According to r²SCAN, AlRh2Y2 (Immm, no. 71) has an yttrium 4d density of states at the Fermi energy per eV per yttrium atom of 0.52, a rhodium 4d density of states at the Fermi energy per eV per rhodium atom of 0.30 and an aluminum 3p density of states at the Fermi energy per eV per aluminum atom of 0.54.
According to r²SCAN, sudburyite (palladium antimonide) has a palladium 4d density of states at the Fermi energy per eV per palladium atom of 0.24, an antimony 5s density of states at the Fermi energy per eV per antimony atom of 0.095 and an antimony 5p density of states at the Fermi energy per eV per antimony atom of 0.43.
According to r²SCAN, SnGaPd14 (P4/mmm, no. 123) has a palladium 4d density of states at the Fermi energy per eV per palladium atom of 0.90, a gallium 4s density of states at the Fermi energy per eV per gallium atom of 0.053, a gallium 4p density of states at the Fermi energy per eV per gallium atom of 0.19, a tin 5s density of states at the Fermi energy per eV per tin atom of 0.073 and a tin 5p density of states at the Fermi energy per eV per tin atom of 0.22.
At the r²SCAN level, SrPd2Ag4 (I4/mmm) shows a strontium 4d density of states at the Fermi energy per eV per strontium atom of 0.47, a palladium 4d density of states at the Fermi energy per eV per palladium atom of 0.30 and a silver 4d density of states at the Fermi energy per eV per silver atom of 0.040.
According to r2SCAN+U, PuCrAgO6 (P-31c, no. 163) has a silver 4d density of states at the Fermi energy per eV per silver atom of 0.51, a chromium 3d density of states at the Fermi energy per eV per chromium atom of 0.53, a plutonium 6d density of states at the Fermi energy per eV per plutonium atom of 0.015, a plutonium 5f density of states at the Fermi energy per eV per plutonium atom of 0.40 and an oxygen 2p density of states at the Fermi energy per eV per oxygen atom of 0.17.
At the r²SCAN level, RhNiSc (Imma, no. 74) shows a scandium 3d density of states at the Fermi energy per eV per scandium atom of 0.60, a nickel 3d density of states at the Fermi energy per eV per nickel atom of 1.07 and a rhodium 4d density of states at the Fermi energy per eV per rhodium atom of 0.82.
According to r²SCAN, BaPt4In6 (P-6m2) has a barium 5d density of states at the Fermi energy per eV per barium atom of 0.33, a platinum 5d density of states at the Fermi energy per eV per platinum atom of 0.25, an indium 5s density of states at the Fermi energy per eV per indium atom of 0.080 and an indium 5p density of states at the Fermi energy per eV per indium atom of 0.27.
At the r2SCAN+rVV10 level, AuSr2P2 (C2/m, no. 12) shows a strontium 4d density of states at the Fermi energy per eV per strontium atom of 0.054, a gold 5d density of states at the Fermi energy per eV per gold atom of 0.008 and a phosphorus 3p density of states at the Fermi energy per eV per phosphorus atom of 0.021.
According to r²SCAN, Cr3W4 (P6/mmm, no. 191) has a tungsten 5d density of states at the Fermi energy per eV per tungsten atom of 0.89 and a chromium 3d density of states at the Fermi energy per eV per chromium atom of 1.20.
According to r²SCAN, Ti5Rh3 (Im-3m) has a titanium 3d density of states at the Fermi energy per eV per titanium atom of 1.28 and a rhodium 4d density of states at the Fermi energy per eV per rhodium atom of 0.61.
According to r²SCAN, Ga6ZrSc5 (Cmmm, no. 65) has a scandium 3d density of states at the Fermi energy per eV per scandium atom of 0.71, a zirconium 4d density of states at the Fermi energy per eV per zirconium atom of 0.95, a gallium 4s density of states at the Fermi energy per eV per gallium atom of 0.059 and a gallium 4p density of states at the Fermi energy per eV per gallium atom of 0.15.
According to r²SCAN, CoCu2BaSe4 (Ama2, no. 40) has a barium 5d density of states at the Fermi energy per eV per barium atom of 0.079, a copper 3d density of states at the Fermi energy per eV per copper atom of 0.52, a cobalt 3d density of states at the Fermi energy per eV per cobalt atom of 0.94 and a selenium 4p density of states at the Fermi energy per eV per selenium atom of 0.65.
According to r²SCAN, Al2Au4CuSc (R-3m, no. 166) has a scandium 3d density of states at the Fermi energy per eV per scandium atom of 0.94, a copper 3d density of states at the Fermi energy per eV per copper atom of 0.12, a gold 5d density of states at the Fermi energy per eV per gold atom of 0.089 and an aluminum 3p density of states at the Fermi energy per eV per aluminum atom of 0.39.
According to r²SCAN, Pd6Si (Cmcm, no. 63) has a palladium 4d density of states at the Fermi energy per eV per palladium atom of 0.39 and a silicon 3p density of states at the Fermi energy per eV per silicon atom of 0.19.
According to r²SCAN, Sr2Mn3Sb2O2 (I4/mmm) has a strontium 4d density of states at the Fermi energy per eV per strontium atom of 0.11, a manganese 3d density of states at the Fermi energy per eV per manganese atom of 0.44, an antimony 5s density of states at the Fermi energy per eV per antimony atom of 0.002, an antimony 5p density of states at the Fermi energy per eV per antimony atom of 0.010 and an oxygen 2p density of states at the Fermi energy per eV per oxygen atom of 0.057.
According to r²SCAN, Ag2Pd7Sr3 (R-3m, no. 166) has a strontium 4d density of states at the Fermi energy per eV per strontium atom of 0.17, a palladium 4d density of states at the Fermi energy per eV per palladium atom of 0.33 and a silver 4d density of states at the Fermi energy per eV per silver atom of 0.028.
At the r²SCAN level, Ru5Mo2SiB2 (P4/mbm, no. 127) shows a molybdenum 4d density of states at the Fermi energy per eV per molybdenum atom of 1.29, a ruthenium 4d density of states at the Fermi energy per eV per ruthenium atom of 0.40, a silicon 3p density of states at the Fermi energy per eV per silicon atom of 0.035 and a boron 2p density of states at the Fermi energy per eV per boron atom of 0.046.
According to r2SCAN+rVV10, AgIrBa2N (P4/mmm, no. 123) has a barium 5d density of states at the Fermi energy per eV per barium atom of 0.49, an iridium 5d density of states at the Fermi energy per eV per iridium atom of 0.33, a silver 4d density of states at the Fermi energy per eV per silver atom of 0.019 and a nitrogen 2p density of states at the Fermi energy per eV per nitrogen atom of 0.16.
At the r²SCAN level, Al2Au8Ge (C2/m, no. 12) shows a gold 5d density of states at the Fermi energy per eV per gold atom of 0.075, an aluminum 3p density of states at the Fermi energy per eV per aluminum atom of 0.28, a germanium 4s density of states at the Fermi energy per eV per germanium atom of 0.090 and a germanium 4p density of states at the Fermi energy per eV per germanium atom of 0.43.
According to r2SCAN+rVV10, Bi5InSr2 (I4/mmm, no. 139) has a strontium 4d density of states at the Fermi energy per eV per strontium atom of 0.31, an indium 5s density of states at the Fermi energy per eV per indium atom of 0.23, an indium 5p density of states at the Fermi energy per eV per indium atom of 0.29, a bismuth 6s density of states at the Fermi energy per eV per bismuth atom of 0.045 and a bismuth 6p density of states at the Fermi energy per eV per bismuth atom of 0.61.
According to r²SCAN, GaZnCuTa (Pmmm, no. 47) has a tantalum 5d density of states at the Fermi energy per eV per tantalum atom of 0.87, a copper 3d density of states at the Fermi energy per eV per copper atom of 0.12, a zinc 3d density of states at the Fermi energy per eV per zinc atom of 0.014, a gallium 4s density of states at the Fermi energy per eV per gallium atom of 0.003 and a gallium 4p density of states at the Fermi energy per eV per gallium atom of 0.095.
At the r²SCAN level, Mg4Sr3Si4 (Immm, no. 71) shows a strontium 4d density of states at the Fermi energy per eV per strontium atom of 0.11 and a silicon 3p density of states at the Fermi energy per eV per silicon atom of 0.090.
At the r²SCAN level, Fe6TmGe6 (Immm, no. 71) shows a thulium 5d density of states at the Fermi energy per eV per thulium atom of 0.46, an iron 3d density of states at the Fermi energy per eV per iron atom of 0.48, a germanium 4s density of states at the Fermi energy per eV per germanium atom of 0.034 and a germanium 4p density of states at the Fermi energy per eV per germanium atom of 0.15.
According to r²SCAN, Rh2ScSi3 (I4/mmm, no. 139) has a scandium 3d density of states at the Fermi energy per eV per scandium atom of 0.76, a rhodium 4d density of states at the Fermi energy per eV per rhodium atom of 0.26 and a silicon 3p density of states at the Fermi energy per eV per silicon atom of 0.26.